Computed values

PBEsol predicts that ordered AlP0.5As0.5 [P-4m2] has a C33 of 117.2 GPa, a C44 of 55.14 GPa, a ν (Hill average) of 0.273, an empirical Vickers hardness estimate of 6.421 GPa, a longitudinal wave velocity of the polycrystalline aggregate of 6.664 km/s and a transverse acoustic velocity v_T in polycrystalline form of 3.725 km/s. PBEsol predicts that a sheet of TlGaTe2 (-1.5% uniaxial strain in its plane, at right angles to a shortest lattice vector) (remark: doubtful) has an ionization energy of 4.60 eV. LDA gives tantalum vanadium oxide (TaVO5) [Pmm2] (remark: doubtful: the gap is so narrow that the bands may be crossed or inverted) a computed minimum direct energy gap of 0.757 eV. PBE gives an atomically thin sheet of TiSnSSe3 (uniaxially strained by +1% along a shortest lattice vector) (remark: without LO-TO splitting) a highest optical phonon frequency at Γ of 328 cm⁻¹. PBEsol gives ordered Ge1.5Sn1.5N4 [R3] an effective mass of electrons of 0.13 m₀. PBE+rVV10L predicts that HfZrCrN3 [Imm2] (at 2 GPa) (remark: doubtful) has an average DOS within approximately ±0.2 eV of the Fermi level of 0.424 states/eV per atom. PBE+D3(BJ) predicts that WSnS3Te [P-6m2] has a density of 6.910 g/cm³, a mean nearest-neighbour distance of 2.666 Å, a lattice parameter a of 3.303 Å, a c lattice constant of 26.76 Å and a mean bond length between the Sn site and its 6 nearest neighbours of 2.890 Å. optB88-vdW gives the Fe-Rh-Pt-Al compound FeRhPtAl [Pmmm] (at 1.5 GPa) an atomic volume of 14.1 Å3/atom. PBE gives an atomically thin sheet of Sb2OTe2 (under an in-plane biaxial strain of +1.5%) an electron affinity (EA) of 3.69 eV. PET-OMat-S (machine-learned potential) gives gallium ruthenium carbide (GaRu3C) [Pm-3m] a min. optical phonon freq. at Γ (imag. as negative) of -38.18 cm⁻¹. PET-OMat-S (machine-learned potential) gives AlBN2 [P3m1] an atomic volume of 8.4 Å3/atom. r²SCAN predicts that lanthanum yttrium platinum silicide (LaYPt4Si4) [Cmmm] (+1% [100] uniaxial strain) has an atomic volume of 18.2 Å3/atom. PBEsol gives scandium gallium carbide (Sc3GaC) [Pm-3m] (at the lattice parameters of Sc3SnC) a Hill shear modulus of 85.12 GPa, a modulus of elasticity (Hill average) of 197.0 GPa, a C11 of 224.6 GPa, a C12 of 31.37 GPa, a C44 of 78.22 GPa and a ν (Hill average) of 0.157. MACE-MPA-0 (machine-learned potential) predicts that nickel indium tin antimonide (Ni2In2SnSb) [P-4m2] has a Hill shear modulus of 30.59 GPa, a modulus of elasticity (Hill average) of 80.20 GPa, a C11 of 108.7 GPa, a C12 of 63.50 GPa, a C13 of 43.55 GPa and a C33 of 118.5 GPa. PBE0 gives In4TeSeS2 [P3m1] a computed energy gap of 1.47 eV. vdW-DF-cx gives GeSi4C [P3m1] a ΔE_f of 0.36 eV per atom.